Calculated properties

hexagonal NiSe (#194) by r2SCAN => rms displacement along one axis at 0 K (Ni) 0.045 Å, rms displacement along one axis at 0 K (Se) 0.040 Å
MgCd2ZnTe4 (I-4) by r²SCAN+rVV10 => rms displacement along one axis at 0 K (Mg) 0.063 Å, rms displacement along one axis at 0 K (Cd) 0.048 Å, rms displacement along one axis at 0 K (Zn) 0.052 Å, rms displacement along one axis at 0 K (Te) 0.042 Å
MgMnMo2N4 (#13) by r2SCAN => rms displacement along one axis at 0 K (Mg) 0.047 Å, rms displacement along one axis at 0 K (Mn) 0.044 Å, rms displacement along one axis at 0 K (Mo) 0.027 Å, rms displacement along one axis at 0 K (N) 0.049 Å
LaMo6S8 (R-3) by r2SCAN => rms displacement along one axis at 0 K (La) 0.042 Å, rms displacement along one axis at 0 K (Mo) 0.032 Å, rms displacement along one axis at 0 K (S) 0.048 Å
Na10Sn12Sr (#217) by r2SCAN => rms displacement along one axis at 0 K (Na) 0.084 Å, rms displacement along one axis at 0 K (Sr) 0.042 Å, rms displacement along one axis at 0 K (Sn) 0.047 Å
F4Mn (#14) by r²SCAN+U+rVV10 => rms displacement along one axis at 0 K (Mn) 0.041 Å, rms displacement along one axis at 0 K (F) 0.064 Å
N4Sr4Zr (#2) by r2SCAN => rms displacement along one axis at 0 K (Sr) 0.042 Å, rms displacement along one axis at 0 K (Zr) 0.034 Å, rms displacement along one axis at 0 K (N) 0.064 Å
N3Sr2Ta (#15) by r2SCAN => rms displacement along one axis at 0 K (Sr) 0.042 Å, rms displacement along one axis at 0 K (Ta) 0.028 Å, rms displacement along one axis at 0 K (N) 0.062 Å
Cs3S4Ta (#62) by r²SCAN+rVV10 => rms displacement along one axis at 0 K (Cs) 0.052 Å, rms displacement along one axis at 0 K (Ta) 0.038 Å, rms displacement along one axis at 0 K (S) 0.064 Å
C2Cs2Pt (#164) by r2SCAN => rms displacement along one axis at 0 K (Cs) 0.052 Å, rms displacement along one axis at 0 K (Pt) 0.038 Å, rms displacement along one axis at 0 K (C) 0.065 Å
AsRhTi (#62) by r2SCAN => rms displacement along one axis at 0 K (Ti) 0.043 Å, rms displacement along one axis at 0 K (Rh) 0.035 Å, rms displacement along one axis at 0 K (As) 0.036 Å
Na3O3SV (#161) by r2SCAN => rms displacement along one axis at 0 K (Na) 0.070 Å, rms displacement along one axis at 0 K (V) 0.044 Å, rms displacement along one axis at 0 K (O) 0.067 Å, rms displacement along one axis at 0 K (S) 0.059 Å
Hf4Co7Ge6 (Im-3m) by r2SCAN => rms displacement along one axis at 0 K (Hf) 0.031 Å, rms displacement along one axis at 0 K (Co) 0.039 Å, rms displacement along one axis at 0 K (Ge) 0.036 Å
Ge8SeTe7 (#160) by r²SCAN+rVV10 => rms displacement along one axis at 0 K (Ge) 0.049 Å, rms displacement along one axis at 0 K (Te) 0.040 Å, rms displacement along one axis at 0 K (Se) 0.048 Å
Fe4Si2Zr (#58) by r2SCAN => rms displacement along one axis at 0 K (Zr) 0.038 Å, rms displacement along one axis at 0 K (Fe) 0.039 Å, rms displacement along one axis at 0 K (Si) 0.046 Å
Gd2HfO5 (#62) by r2SCAN => rms displacement along one axis at 0 K (Gd) 0.031 Å, rms displacement along one axis at 0 K (Hf) 0.027 Å, rms displacement along one axis at 0 K (O) 0.056 Å